Computed values

HISS gives RuB2 (Pmmn) (+0.75% shear strain between [001] and [100]) a density of states within about 0.2 eV of the Fermi level of 0.102 states/eV per atom, an energy relative to the unstrained cell of 0.219 meV/atom and a shear stress of 1.061 GPa. r²SCAN+D3(BJ)-ATM predicts that Br₄K₂NaRb (P2/m) has a static dielectric constant of 6.2. r²SCAN+D3(BJ)-ATM predicts that ordered Mg₀.₂Zn₀.₈Se (I4̄) has a lowest optical phonon at the zone centre (negative if imaginary) of 75.85 cm⁻¹, a mean electronic relative permittivity of 5.872, a long-wavelength refractive index (mean over directions) of 2.423 and a birefringence (extraordinary less ordinary index) of -0.001. r2SCAN predicts that PtS₄Sn (Imma) has a density of 5.495 g/cm³, a mean distance to the nearest neighbour of 2.426 Å, a lattice constant a of 7.147 Å, a lattice constant b of 7.355 Å, a lattice constant c of 10.16 Å and a mean distance from the S site to its 3 nearest neighbours of 2.484 Å. r2SCAN gives CoIn₂ (I4/mcm) (remark: doubtful; without LO-TO splitting) a highest zone-center phonon frequency of 237 cm-1. SevenNet-0 (machine-learned potential) gives AgCu (P6̄m2) a bulk modulus of 101 GPa. r²SCAN+D3(BJ) gives FLuSe (P6̄m2) a volume of 17.1 Å³/atom. PBEsol+DMFT gives Al₆MoZr (P4/mmm) a largest lasting moment of a d shell in the paramagnet of 0.257 μB, a largest instantaneous moment of a d shell of 1.714 μB and a mass enhancement of the quasiparticles of 1.086. OFR2 gives Ge₃PTa₄ (C2) (remark: doubtful: the cell and its end members may not have kept one structure) an energy of mixing from TaGe and TaP in the I41md structure of 3.241 meV/atom. HSE06 predicts that NiRuY₂ (P4/mmm) has a density of states within about 0.4 eV of the Fermi level of 0.326 states/eV per atom. SevenNet-0 (machine-learned potential) predicts that N₃W₂Zr (Cm) (remark: doubtful: it relaxed to a cell whose proportions differ from the given one's by over 8%) has a lowest optical phonon at the zone centre (negative if imaginary) of 94.38 cm⁻¹. r2SCAN gives NaPRb₂ (P6₃/mmc) a lowest optical phonon at the zone centre (negative if imaginary) of 51.44 cm⁻¹. PBEsol gives GeIn₂K₂O₁₂Si₃ (P1) a formation energy of -2.28 eV/atom. HSE06 predicts that BiSb₃Se₄Te₂ (R3m) has a mean electron effective mass of 0.15 m_e. HSEsol gives CaF₆InV (P312) (uniaxial [0001] strain of -2.25%, laterally clamped) a net magnetic moment of 0.22 μB/atom. HSE06 predicts that Be₄KLi₂NaP₄ (C2/m) has a calculated band gap of 1.96 eV.